In3BP2Sb2 (Pmm2, #25) by r²SCAN (remark: without LO-TO splitting) → maximum zone-center phonon frequency (no LO-TO splitting) 473 cm^-1
ordered ScTe0.5S0.5 (R3m, #160), under biaxial strain of -1% in the (11-20) plane by PBEsol (remark: without LO-TO splitting) → maximum zone-center phonon frequency (no LO-TO splitting) 362 cm^-1
In2Ga3NAs4 (R3m, #160) by PET-MAD-S 1.6 (machine-learned potential) (remark: without LO-TO splitting) → maximum zone-center phonon frequency (no LO-TO splitting) 581 cm^-1
ordered KSrAs0.5P0.5 (P-4m2, #115) by PBEsol (remark: without LO-TO splitting) → maximum zone-center phonon frequency (no LO-TO splitting) 196 cm^-1
vanadium molybdenum germanide (V3Mo3Ge2) (R32, #155) by PBEsol (remark: without LO-TO splitting) → maximum zone-center phonon frequency (no LO-TO splitting) 316 cm^-1
zirconium manganese cobalt germanide (ZrMnCoGe) (F-43m, #216), under biaxial strain of +3% in the (001) plane by LDA (remark: without LO-TO splitting) → maximum zone-center phonon frequency (no LO-TO splitting) 251 cm^-1
ordered V2Si0.25Ge0.75 (P422, #89) by MACE-MPA-0 (machine-learned potential) (remark: without LO-TO splitting) → maximum zone-center phonon frequency (no LO-TO splitting) 302 cm^-1
Rh3P3I5F (P31m, #157) by rVV10 (remark: doubtful; without LO-TO splitting) → maximum zone-center phonon frequency (no LO-TO splitting) 411 cm^-1
FrK2F3 (P-3m1), +2.4% uniaxial strain along [0001], other dimensions held by SG4 (remark: without LO-TO splitting) → maximum zone-center phonon frequency (no LO-TO splitting) 257 cm^-1
Sc3In3GaN7 (R3m) by r²SCAN (remark: without LO-TO splitting) → maximum zone-center phonon frequency (no LO-TO splitting) 657 cm^-1
Sb2O2Se (I4/mmm, #139) by PBEsol (remark: without LO-TO splitting) → maximum zone-center phonon frequency (no LO-TO splitting) 424 cm^-1
Ba2Zn2GeSn (P-6m2) by PBEsol (remark: without LO-TO splitting) → maximum zone-center phonon frequency (no LO-TO splitting) 196 cm^-1
Ca3ZnO4 (Pm) by MACE-MPA-0 (machine-learned potential) (remark: without LO-TO splitting) → maximum zone-center phonon frequency (no LO-TO splitting) 460 cm^-1
VRhZn (P4/nmm) by HSE06 (remark: without LO-TO splitting) → maximum zone-center phonon frequency (no LO-TO splitting) 371 cm^-1
Li2SiSSe2 (Cmc2_1, #36), at the lattice parameters of Li2GeSSe2 by PBEsol (remark: without LO-TO splitting) → maximum zone-center phonon frequency (no LO-TO splitting) 466 cm^-1
tin vanadium oxide (SnV2O6) (C2/c, #15), at the lattice parameters of SnNb2O6 by r²SCAN (remark: without LO-TO splitting) → maximum zone-center phonon frequency (no LO-TO splitting) 908 cm^-1